DFT results

Calculations on AgZnInTe3 (Cm) with HSE06 hybrid DFT yield a volume of 32 Å³/atom.